| crystal | symmetry | case | functional | remark | result | experiment |
|---|---|---|---|---|---|---|
| TaMoS2Se2 | P-6m2 | Bi substituting for Ta, 1 in 4 | rVV10 | - | density of states within about 0.4 eV of the Fermi level 0.237 states/eV per atom | - |
| YTaS6 | Pm, monoclinic | - | r2SCAN+D3(BJ) | - | volume 20.6 Å³ per atom | - |
| InGa2AlSb4 | R3m | neutral Al interstitial, 32-atom cell, from the pure elements | GGA-PBEsol | doubtful | formation energy 1.13 eV | - |
| Ni3P2Cl2 | C2/m, monoclinic | (0 1 0) facet, 6.3 Å slab | GGA-PBE | - | surface energy 0.27 J/m² | - |
| Pt2CoNi5 | Immm, orthorhombic | - | GGA-PBEsol | - | volume 11.8 Å³ per atom | - |
| In2Ga2P3As | Cmm2, orthorhombic | As_In[0], 32 atoms per supercell | GGA-PBE | - | calculated gap between filled and empty levels 0.197 eV | - |
| HZO | P-4m2, tetragonal | Li_i[0], 24 atoms per supercell | LDA | doubtful | net spin moment of the cell 0.010 μB; largest spin moment on one atom 0.001 μB | - |
| VFeSb | F-43m | neutral Fe vacancy, 24-atom cell | r²SCAN | doubtful | net spin moment of the cell 2 μB; largest spin moment on one atom 1.721 μB | - |
| Pt3Te5Se | R3, rhombohedral | V_Te[0] (site 2 of 3), 36 atoms per supercell | GGA-PBE | - | mean outward shift of the defect site's first shell of neighbours 0.066 Å; largest shift of a host atom 0.107 Å | - |
| Ga2TeSe | R3m, rhombohedral | - | PBE+D3(BJ) | doubtful: the gap is so narrow that the bands may be inverted | hole mass (harmonic mean over directions) 0.126 m_e | - |
| half-Heusler ScNiSb | F-43m, cubic | (1 1 0) facet, 19.2 Å slab | r²SCAN | doubtful: it includes the strain energy of another functional's geometry | surface energy 1.53 J/m² | - |
| WMoN | I41md | (110) surface, 7.5 Å film | GGA-PBEsol | - | work function 4.34 eV | - |
| rhombohedral boron nitride | - | free-standing 2D crystal, layer count 1 | non-SCC DFTB+LJ (tight binding) | - | hole mass (harmonic mean over directions) 0.639 m_e | - |
| VSn2S2Se4 | C2/m, monoclinic | free-standing 2D crystal, layer count 1 | GGA-PBEsol | - | net magnetic moment 0.12 μB per atom | - |
| Al5PAs4 | R3m, rhombohedral | V_As[0] (site 1 of 4), 40 atoms per supercell | GGA-PBEsol | doubtful: the moment doesn't fit the electron count, so bands are partly filled on this k-mesh | net spin moment of the cell 0.778 μB; largest spin moment on one atom 0.051 μB | - |
| Cd7S5Te2 | R3m, rhombohedral | V_S[0] (site 2 of 5), 42 atoms per supercell | LDA | - | mean outward shift of the defect site's first shell of neighbours -0.382 Å; largest shift of a host atom 0.988 Å | - |
| Ag2BrI | R3m, rhombohedral | (11-20) facet, 6.7 Å slab | GGA-PBEsol | - | surface energy 0.07 J/m² | - |
| MgZnO2 | P3m1, trigonal | - | GGA-PBE | - | calculated widest gap near the Fermi level 1.658 eV; calculated gap between filled and empty levels 1.658 eV | Mg0.5Zn0.5O (alloy): band gap = 4.5 eV (film, metastable solid solution) |
| ThGeSe | I4/mmm, tetragonal | Ga_Ge, 1 out of 10 | GGA-PBEsol | doubtful | substitution energy 0.58 eV | - |
| Cd3HgTe4 | Cm, monoclinic | (0 1 0) facet, 11.5 Å slab | GGA-PBEsol | - | mean distance to the nearest neighbour 2.778 Å; distance between the film's outermost nuclei 9.617 Å; shortest distance between two atoms 2.741 Å | - |
| Cu3Ni5 | I4/mmm, tetragonal | - | GGA-PBE | - | shear modulus (Hill average) 68.44 GPa; Young's modulus (Hill average) 181.3 GPa; elastic constant C11 291.0 GPa; elastic constant C12 77.20 GPa; elastic constant C13 147.7 GPa; elastic constant C33 222.8 GPa | - |
| Pt2Ge | P31m | Al substituting for Ge (site 2 of 2), 1 in 9 | LAK | - | density of states within about 0.4 eV of the Fermi level 0.242 states/eV per atom | - |
| HfZr2S6 | P-3m1 | - | r2SCAN+D3(BJ) | - | lattice constant a 3.653 Å; lattice constant c 17.54 Å | - |
| In2BSb3 | Imm2, orthorhombic | (1 0 0) facet, 6.3 Å slab | r²SCAN | - | ionization potential 4.66 eV | - |
| B2NP | P3m1 | neutral N-on-P antisite, 36-atom cell | HSE06 | - | calculated widest gap near the Fermi level 1.523 eV; calculated gap between filled and empty levels 1.523 eV | - |
| MnP-type nickel monosilicide | - | (1 1 0) facet, 8.4 Å slab | GGA-PBEsol | - | mean distance to the nearest neighbour 2.212 Å; distance between the film's outermost nuclei 7.379 Å; shortest distance between two atoms 2.139 Å | - |
| LiSb | P4/mmm, tetragonal | - | rSCAN | doubtful | density of states within about 0.4 eV of the Fermi level 0.324 states/eV per atom | - |
| Hf3W3BiSb | R3, rhombohedral | - | GGA-PBE | - | density 15.20 g/cm³; mean distance to the nearest neighbour 2.739 Å; mean distance from Sb to its 12 nearest neighbours 2.997 Å; mean distance from Bi to its 12 nearest neighbours 3.009 Å | - |
| HfTiS4 | P2/m, monoclinic | free-standing 2D crystal, 2-layer | HSE03 | - | calculated smallest direct gap 1.009 eV | - |
| ScVSi2 | Pmc21, orthorhombic | (0 1 0) facet, 15.1 Å slab | GGA-PBEsol | - | mean distance to the nearest neighbour 2.468 Å; distance between the film's outermost nuclei 14.14 Å; shortest distance between two atoms 2.347 Å | - |
| In3GaTe4 | P3m1, trigonal | O_i[0], 32-atom cell, μ_i = μ_i(pure element) | MACE-MPA-0+D3(BJ) (machine-learned potential) | - | formation energy -1.24 eV | - |
| In2GaAsSb2 | Imm2, orthorhombic | (0 1 0) facet, 6.7 Å slab | GGA-PBE | - | surface energy 0.43 J/m² | - |